Computed values

At the B3LYP-D3(BJ) level, HF with trifluoroacetic acid, 230 °C, 20000 Pa (remark: the pressure is the additive's, beside 1,000 Pa of HF) shows a helper saddle energy (nitride) of -0.45 eV.